Simulation summary

Crystal & Symmetry & Case & Functional & Remark & Result \\
\hline
CdMg3O4 & Amm2 & - & PBE & - & mean electron mass 0.32 electron masses \\
Ge1 Ir1 Pt1 Si1 & No. 26 & - & MACE-MPA-0 (machine-learned potential) & - & lowest optical phonon at the zone centre (negative if imaginary) 45.62 cm⁻¹ \\
H4 Li4 Rh1(001) & No. 87 & 8.1 Å thick film & PBEsol & - & distance between the film's outermost nuclei 6.074 Å; shortest distance between two atoms 1.702 Å \\
β-molybdenum digermanide(110) & No. 139 & 7.1 Å thick film & PBE & - & density of states within about 0.2 eV of the Fermi level 0.772 states/eV per atom \\
Ge1 Si1 W1 & No. 107 & substitutional bismuth on the germanium site (Bi_Ge), 1-in-9 replacement & PBE & doubtful: it includes the strain energy of another functional's geometry & substitution energy 3.1 eV \\
Sn4S5Se3 & R3m & - & PBE & - & elastic constant C13 14.70 GPa; elastic constant C33 70.84 GPa; elastic constant C44 19.08 GPa; Poisson's ratio (Hill average) 0.235 \\
ThCr2Si2-type BaCo2As2(101) & - & 3.8 Å thick film & LDA & - & work function 4.3 eV \\
Hf3 P2(010) & No. 62 & 7.1 Å thick film & PBEsol & - & mean distance to the nearest neighbour 2.575 Å; distance between the film's outermost nuclei 5.375 Å; shortest distance between two atoms 2.535 Å \\
Al6 As3 P2 Sb1(010) & No. 8 & 18.2 Å thick film & r2SCAN & - & electron affinity 3.7 eV \\
C11b molybdenum disilicide(110) & - & 6.8 Å thick film & r2SCAN & - & surface energy 2.3 J/m² \\
B2 Ta3 & - & (100) film, approximately 9 Å thick, with Nb on the outermost Ta sites & PBEsol & - & computed band gap 0.0 eV \\
N2 Ti1 Zr1(11-20) & No. 166 & 7.8 Å thick film & PBEsol & - & surface energy 2.9 J/m² \\
Al1 Ga1 In2 O6 & No. 146 & - & vdW-DF-cx & - & energy of mixing from GaAl3O6 and GaIn3O6 in the R3 structure 14.21 meV/atom \\
Ge1 Si1 Zr2(010) & No. 11 & 5.8 Å thick film & r2SCAN & - & density of states within about 0.2 eV of the Fermi level 0.349 states/eV per atom \\
Mo1 Si4 W1(010) & No. 65 & 11.7 Å thick film & RPBE & - & density of states within about 0.2 eV of the Fermi level 0.368 states/eV per atom \\
Nb1 O8 Ti3 & No. 65 & - & PW91+U & doubtful & density of states within about 0.4 eV of the Fermi level 0.334 states/eV per atom \\
CdZnS2 & P3m1 & - & PET-MAD-S 1.6 (machine-learned potential) & - & energy of formation -0.9 eV per atom \\
ScAlN2 & P3m1 & (11-20) surface, 8.3 Å film & PBE & - & ionization potential 4.1 eV \\
S1 Sb2 Te2 & No. 156 & neutral tellurium monovacancy (V_Te) (site 2 of 6), 45-atom cell, μ_i = μ_i(pure element) & r2SCAN & doubtful: it includes the strain energy of another functional's geometry & defect formation energy 1.2 eV \\
Sc2CuGeN4 & P-6m2 & (11-20) surface, 8.5 Å film & PBE & doubtful: it includes the strain energy of another functional's geometry & surface energy 0.7 J/m² \\
S5 Se1 & No. 5 & - & LDA & - & energy of formation -0.1 eV per atom \\
Sb8Te3S9 & - & sheet & PBE & doubtful & electron affinity 4.4 eV \\
trigonal tellurium(0001) & - & 6.0 Å thick film & MACE-MPA-0 (machine-learned potential) & doubtful & surface energy 0.3 J/m² \\
Ag2Ga & P-62m & - & PBE & doubtful & density of states within about 0.2 eV of the Fermi level 0.296 states/eV per atom \\
C3 Ge1 & No. 115 & - & LDA & doubtful: the cell and its end members may not have kept one structure & energy of mixing from Ge and C in the Fd-3m structure 807.2 meV/atom \\
alpha-potassium bifluoride & No. 140 & - & r2SCAN & - & computed smallest direct gap 8.067 eV \\
Hf1 O4 Zr1 & No. 119 & - & PBEsol & - & lattice constant a 3.985 Å; lattice constant c 10.57 Å \\
Pb1 Ta3 & No. 223 & - & PBEsol & doubtful & density of states within about 0.4 eV of the Fermi level 0.879 states/eV per atom \\
Ge1 Hf1 N2 O1 & No. 8 & - & MACE-MPA-0+D3(BJ) (machine-learned potential) & - & elastic Debye temperature 348.9 K \\
magnesium orthosilicate(010) & No. 55 & 8.8 Å thick film & PBEsol & - & surface energy 1.7 J/m² \\
S6 Sn2 Zr1 & No. 12 & sheet, 2 ML & MACE-MPA-0+D3(BJ) (machine-learned potential) & - & cleavage energy 0.4 J/m² \\
Sr4Sn2BiSbP4 & Fmm2 & Ba substituting for Sr (next to 5 P and 1 Sn), 1 in 8 & PET-OMat-S (machine-learned potential) & - & substitution energy 0.1 eV \\